First-principles data

At the HSE06 level, Ge_Al-Zn_Al in alpha-Al2O3 in #167 (charge +1, spin 1/2, about C1 symmetry, nucleus: O with 3 Al at 1.85 to 1.95 Å and 1 Zn at 1.93 Å, 2.7 Å from the atom with the most spin) shows a p-orbital spin population in the atom's PAW sphere of 0.136 electrons.
According to HSE06, Ca on Ga's site next to Zn on Ga's site in beta-Ga2O3 in C2/m (charge -1, spin 1/2, on the Ga site with 4 O at a mean 1.84 Å and the Ga site with 6 O at a mean 2.00 Å, about C1 symmetry, nucleus: O with 3 Ga at 1.87 to 2.00 Å, 2.5 Å from the atom with the most spin) has a p-orbital spin population in the atom's PAW sphere of 0.113 electrons.
At the HSE06 level, B on Ga's site next to Fe on Ga's site in wurtzite GaN in P63mc (charge -1, spin 2, about C1 symmetry, nucleus: N with 3 Ga at 1.91 Å and 1 Fe at 2.06 Å, 2.06 Å from the atom with the most spin) shows a p-orbital spin population in the atom's PAW sphere of 0.024 electrons.
According to HSE06, the point defect Y_Zr in monoclinic O2Zr (charge +1, spin 1, about C1 symmetry, nucleus: O with 2 Zr at 2.17 to 2.20 Å and 1 Y at 2.37 Å, with the most spin) (remark: a lower, rearranged state exists) has a p-orbital spin population in the atom's PAW sphere of 0.660 electrons.
At the HSE06 level, F on O's site next to P on Si's site in Si2N2O in Cmc21 (charge +1, spin 1/2, about C1 symmetry, nucleus: N with 1 P at 1.64 Å and 2 Si at 1.76 to 1.77 Å, 1.64 Å from the atom with the most spin) shows a p-orbital spin population in the atom's PAW sphere of 0.065 electrons.
At the HSE06 level, Mg_B-H_i in c-BN (charge -1, spin 1/2, about C3v symmetry, nucleus: N with 4 B at 1.54 to 1.61 Å, 1.83 Å from the atom with the most spin, mean of 3 alike) (remark: this charge is never the stable one) shows a p-orbital spin population in the atom's PAW sphere of 0.034 electrons.
At the HSE06 level, O on N's site next to Sc on Al's site in wurtzite AlN in P63mc (charge 0, spin 1/2, about C1 symmetry, nucleus: O with 3 Al at 1.84 to 1.96 Å and 1 Sc at 2.14 Å, part of the defect, 2.14 Å from the atom with the most spin) shows a p-orbital spin population in the atom's PAW sphere of 0.028 electrons.
At the HSE06 level, N_O-N_O in polar orthorhombic HfO2 in #29 (charge -1, spin 1/2, on the O site with 3 Hf at a mean 2.10 Å and the O site with 4 Hf at a mean 2.18 Å, about C1 symmetry, nucleus: O with 3 Hf at 2.05 to 2.13 Å, 2.81 Å from the atom with the most spin) (remark: this charge is never the stable one; the electron may be partly the host's own) shows a p-orbital spin population in the atom's PAW sphere of 0.019 electrons.
At the HSE06 level, Na_Mg-Na_Mg in MgO (charge 0, spin 1, about D2h symmetry, nucleus: O with 4 Mg at 2.05 to 2.19 Å and 2 Na at 2.30 Å, with the most spin, mean of 2 alike) (remark: HSE06, which gave the structure, may spread the hole too far) shows a p-orbital spin population in the atom's PAW sphere of 0.545 electrons.
According to HSE06, Ga_Hf-V_O in ordered Hf0.5Zr0.5O2 in #7 (polar orthorhombic phase, Hf and Zr in alternate (001) planes, charge +2, spin 1/2, on the O site with 2 Hf and 1 Zr at a mean 2.11 Å, about C1 symmetry, nucleus: O with 2 Zr at 2.13 to 2.45 Å and 2 Hf at 2.18 to 2.25 Å, 2.79 Å from the atom with the most spin) has a p-orbital spin population in the atom's PAW sphere of 0.027 electrons.
At the HSE06 level, Si on Hf's site next to Ti on Hf's site in HfSiO4 in I41/amd (charge +1, spin 1/2, about C1 symmetry, nucleus: O with 2 Si at 1.65 to 1.72 Å, 2.68 Å from the atom with the most spin) shows a p-orbital spin population in the atom's PAW sphere of 0.036 electrons.
According to HSE06, Hf_Si-V_N in beta-N4Si3 in #176 (charge 0, spin 1/2, on the N site with 3 Si at a mean 1.73 Å, about Cs symmetry, nucleus: N with 3 Si at 1.75 to 1.79 Å and 1 Hf at 2.74 Å, 2.74 Å from the atom with the most spin) has a p-orbital spin population in the atom's PAW sphere of 0.038 electrons.
At the HSE06 level, Hg on Ti's site in tetragonal SrTiO3 in I4/mcm (charge -1, spin 1/2, about C1 symmetry, nucleus: Ti with 6 O at 1.87 to 2.08 Å, 3.93 Å from the atom with the most spin) (remark: this charge is never the stable one; some of the distortion may be the host's own) shows a p-orbital spin population in the atom's PAW sphere of 0.005 electrons and an atomic d spin population ρd (PAW sphere) of 0.011 electrons.
At the HSE06 level, La on Zr's site next to interstitial H in ZrSiO4 in I41/amd (charge +2, spin 1, about C1 symmetry, nucleus: O with 1 Si at 1.60 Å, 1 Zr at 2.17 Å and 1 La at 2.41 Å, 2.33 Å from the atom with the most spin) (remark: the defect's images may have set the spin's place) shows a p-orbital spin population in the atom's PAW sphere of 0.163 electrons.
According to HSE06, Sn on Si's site next to interstitial Na in alpha-quartz SiO2 in P3221 (charge 0, spin 1/2, about C1 symmetry, nucleus: O with 1 Si at 1.60 Å, 1 Sn at 2.05 Å and 1 Na at 2.42 Å, 2.05 Å from the atom with the most spin) has a p-orbital spin population in the atom's PAW sphere of 0.135 electrons.
According to HSE06, Y on Ge's site in α-quartz GeO2 in P3121 (charge +1, spin 1, about C1 symmetry, nucleus: O with 1 Ge at 1.70 Å and 1 Y at 2.01 Å, 3.03 Å from the atom with the most spin) (remark: a lower, rearranged state exists; the ground state is unsure) has a p-orbital spin population in the atom's PAW sphere of 0.019 electrons.